First-principles data

F7 In1 Na2 Ni1 [#62]
functional: r2SCAN+U and HSE06
total (electronic + ionic) dielectric constant: 7

monoclinic ferroelectric tin hexathiohypodiphosphate
functional: r2SCAN meta-GGA
average electronic permittivity εel: 7.30
average static dielectric constant: 28.1
mean polar optical phonon energy: 21 meV
average phonon energy: 29 meV
experimental value: static permittivity 300 (ferroelectric, single crystal, along x-axis, 298 K, eps11, at 1 kHz, brown crystal)

orthorhombic palladium diselenide [#61]
functional: r2SCAN+rVV10
pressure derivative of the highest mode frequency: 1.1 cm-1/GPa
mode gamma of the highest-energy phonon: 0.12
minimum mode Grüneisen parameter for frequencies at or above 50 cm-1: -1.8
bulk modulus: 29 GPa

Ca3 Cu2 P4 Zn2 [#164], electrons as charge carriers
functional: r2SCAN+SOC
remark: The undoped crystal's own electrons and holes change the coefficient by 10 μV/K or more up to 10¹⁹ per cm³ at 300 K, up to 10²⁰ at 600 K and up to 10²⁰ at 900 K, and the second set's often at heavier doping and lower temperature too. Those values, of which some even have their sign reversed, hang on the gap, and on giving electrons and holes the same relaxation time. r2SCAN usually makes a gap too narrow. HSE06 gives these bands a gap of 0.64 eV
absolute Seebeck coefficient S(T = 300 K) at doping level N = 1e+18 cm⁻³: -79 uV/K
absolute Seebeck coefficient S(T = 300 K) at doping level N = 1e+19 cm⁻³: -335 uV/K
absolute Seebeck coefficient S(T = 300 K) at doping level N = 1e+20 cm⁻³: -167 uV/K
absolute Seebeck coefficient S(T = 300 K) at doping level N = 1e+21 cm⁻³: -57 uV/K

K6 Mn1 Se4 [#186], at 300 K
functional: r2SCAN+rVV10
intragrain lattice thermal conductivity along a for a grain size of 100 nm: 0.77 W m-1 K-1
κL along b in a single 100 nm grain: 0.77 W m-1 K-1
κL ∥ c (within one 100 nm grain): 0.84 W m-1 K-1

Cu1 Dy1 Pb1 [#186]
functional: r2SCAN meta-GGA
intraband plasma frequency Ωp: 2.0 eV
rms Fermi velocity: 0.54 ×10⁶ m/s
logarithmic moment ωln of the Eliashberg function: 11 meV
root-mean-square phonon energy ħω_2 weighted by electron–phonon coupling: 13 meV
electron-phonon coupling constant λ times mean square phonon energy: 13 meV²
phonon energy at 50% of the integrated e-ph coupling strength λ: 12 meV

Cd1 Mg1 S2 [#115]
functional: r2SCAN meta-GGA
stiffness matrix element C11: 92.0 GPa
stiffness matrix element C12: 35.9 GPa
stiffness matrix element C13: 53.3 GPa
stiffness matrix element C33: 72.1 GPa
stiffness matrix element C44: 28.2 GPa
stiffness matrix element C66: 10.9 GPa

orthorhombic sodium metatantalate [#62], at 600 K
functional: r2SCAN meta-GGA
frequency at 50% cumulative lattice thermal conductivity for 100 nm grains: 95 cm-1
frequency at 90% cumulative lattice thermal conductivity for 100 nm grains: 379 cm-1